First-principles data

B2GP-PLYP-D3(BJ)//ωB97X-D3(BJ) gives gaseous MoFCl2⁺ (triplet, cation of: dichlorofluoromolybdenum) (remark: the singlet is spin-contaminated, so the true gap is probably about twice this) an electronic energy of the singlet relative to the triplet of 0.27 eV. Measurements on the (100) surface of Mo (Im-3m) find a work function of 4.53 eV (bcc, single crystal, (100) face). r²SCAN+rVV10 on rescaled PBEsol geometries gives Mo(100) [Im$\bar{3}$m, #229] (without surface reconstruction) (remark: not checked against measurements) a work function of 3.92 eV. transition-state theory on rev-vdW-DF2//r²SCAN+rVV10 gives MoCl5 adsorbed on a full inhibitor layer of CF3COOH (bound by CF3COOH + OH* → C2O2F3* + H2O; 3.4 per nm²) on amorphous SiO$_2$ with 4.1×10¹⁴ OH/cm² (10 Pa gas pressure, 1.45 nm² cell) (remark: not checked against measurements; one patch of a glass that a learned potential made; the slab has a lower form; with estimated vibrations) a log10 of the equilibrium fractional coverage by the intact molecule, ignoring reactions (400 °C) of -10.3. r²SCAN on r²SCAN+rVV10 geometries gives a free-standing (101) film of 6 cation layers cut from tetragonal (P42/nmc) HfO2 (indexed on a 3.6 × 3.6 × 5.2 Å cell, bare, doped with 1 Ba for Hf and 1 O vacancy per 45 Å² cell, dopants in the second cation layer) (remark: not checked against measurements; the doped film is only metastable) a solution energy (taking up rock-salt BaO and giving off monoclinic HfO2) of 0.052 eV per Ba and a change on doping in the vacuum-level step (face near the dopants minus far face) of -0.59 eV. r²SCAN+rVV10//rev-vdW-DF2 gives the reaction Ni(Cp)* → Ni(cyclo[CCHCHCHCH])* + H* on Si-terminated NiSi2(111) (remark: the same calculation in rev-vdW-DF2 missed its lab check) an activation barrier from the adsorbed reactant of 1.97 eV. r2SCAN meta-GGA predicts that a Zn atom (bonded to 4 O and 1 H; to 4 O without the defect; 1.79 Å from the defect) at interstitial H (charge -1; as H on metal; nearest metals Zn at 1.7 Å, Zn at 1.8 Å, In at 2.2 Å, Zn at 2.5 Å and In at 3.2 Å) in non-crystalline InGaZnO$_4$ (remark: not checked against measurements; a learned potential made the glass; usually not the lowest form at this charge; without the cell's charged background, about 0.2 eV higher per unit of positive charge; with the core hole its sign may differ) has an initial-state Zn 1s binding-energy shift (relative to its element's mean in the defect-free film) of -0.01 eV and an initial-state Zn 1s binding-energy shift (relative to the same atom without the defect) of -0.15 eV. DLPNO-CCSD(T)/CBS//B3LYP-D4 plus ωB97M-V/SMD solvation predicts that the aqueous oxidation of the Si-Si bond of SiH2-SiH2 in the ring SiH2(SiH2)3 (a cluster model of amorphous silicon) by HO2⁻ (stepwise oxidative pathway, 1 M etchant, 3 added explicit waters) (remark: this method missed its lab check) has a Gibbs energy of the reactant complex relative to the separated reactants (25 °C) of 21.7 kJ/mol, a Gibbs energy of the first transition state relative to the separated reactants (Si-O forms, 25 °C) of 28.4 kJ/mol, a Gibbs energy of the first intermediate relative to the separated reactants (with the bond whole, 25 °C) of 6.1 kJ/mol, a Gibbs energy of the second transition state relative to the separated reactants (Si-Si breaks, 25 °C) of 14.7 kJ/mol, a Gibbs energy of the second intermediate relative to the separated reactants (with the bond broken and nothing in its place, 25 °C) of -4.4 kJ/mol and a Gibbs energy of the third transition state relative to the separated reactants (Si-O forms and O-O breaks, 25 °C) of 23.0 kJ/mol. rev-vdW-DF2 gives PH* → H* + P* on Rh(211) (remark: not checked against measurements) a reaction energy (each species adsorbed separately) of -0.55 eV. r²SCAN+rVV10 predicts that wurtzite-structure Ga$_{0.75}$Sc$_{0.25}$N with 12.5% of its cation sites occupied by Lu (σ = 0, monodomain, single SQS configuration, Ga$_{30}$Sc$_{12}$Lu$_6$N$_{48}$) has a clamped-ion piezoelectric constant e33 of -0.81 C/m², an internal-strain part of the piezoelectric constant e33 of 3.04 C/m² and a clamped-ion elastic constant C33 of 345 GPa. RPBE on rescaled rev-vdW-DF2 geometries gives F substituting for one Al atom in the top layer of Al/Rh-terminated RhAl(110) (F does not stay on-site when relaxed) (remark: the same calculation in rev-vdW-DF2 missed its lab check on pure metals; metastable, as the impurity lies over 1 eV lower away from the site) a substitution energy (F taken from gaseous HF minus ½ H2, Al returned to solid Al) of 2.81 eV and a segregation energy (from the like site 4.3 Å deep, negative if this site is favored) of -2.38 eV. optB88-vdW//rev-vdW-DF2 predicts that OH adsorbed on Pt(111) (remark: the same calculation in rev-vdW-DF2 missed its lab check) has a formation energy (against H2O(g) and H2(g)) of 0.63 eV. rev-vdW-DF2 predicts that O incorporated interstitially just under the mixed Al–Ir termination of IrAl(110) (areal oxygen concentration 2.0 nm⁻², lowest-energy configuration with the atom 2.15–4.3 Å below the surface) (remark: a whole plane shifted sideways, so it may depend on the slab's size) has a height of O above the clean surface's top atoms of -3.24 Å, a distance from O to the nearest Al of 1.84 Å, a distance from O to the nearest Ir of 2.03 Å and a Bader charge of O of -1.40 e. HSE06 (partly with r²SCAN force constants) + T-matrix and Boltzmann transport gives substitutional Zn on the Ga site (Zn$_{Ga}$) in GaN (q = -1, defect density 1×10²⁰ cm⁻³, without phonon-carrier scattering) (remark: the same calculation in r2SCAN missed its lab check on dopants that give free carriers; the defect's scattering is probably a little low) a mean phonon-defect scattering rate from the force-constant change alone (1 THz) of 0.012 ns⁻¹, a mean phonon-defect scattering rate from the force-constant change alone (1.5 THz) of 0.060 ns⁻¹, a mean phonon-defect scattering rate from the force-constant change alone (2 THz) of 0.19 ns⁻¹, a mean phonon-defect scattering rate from the force-constant change alone (3 THz) of 1.4 ns⁻¹, a mean phonon-defect scattering rate from the force-constant change alone (4 THz) of 14 ns⁻¹ and a mean phonon-defect scattering rate from the force-constant change alone (6 THz) of 28 ns⁻¹. HSE06 hybrid DFT predicts that a Si dangling bond (backed by three C) with added H near the interface of Al2O3 on 4H-SiC(0001) (0.9 Å into the 4H-SiC from interface 1, the Si face, (0001), of 4H-SiC against Al2O3) (remark: one site in one model) has a net spin moment (charge state 0) of 0.00 μB. HSE06 hybrid DFT gives C on O's site in wurtzite ZnO [P63mc] (charge 0, spin 1, about C1 symmetry, nucleus: C with 4 Zn at 2.01 to 2.05 Å, part of the defect and with the most spin) a principal ¹³C hyperfine value (smallest in size) of -27.6 MHz, a principal ¹³C hyperfine value (middle in size) of 60.3 MHz, a principal ¹³C hyperfine value (largest in size) of 60.6 MHz and a core-polarization part of the isotropic ¹³C hyperfine coupling of -69.1 MHz. CCSD(T)//PBE0-D3(BJ) predicts that the gas-phase reaction SeCl(NiPr2) → SeCl + NiPr2 (remark: not checked against measurements) has a bond dissociation enthalpy at 298 K of 232.0 kJ/mol.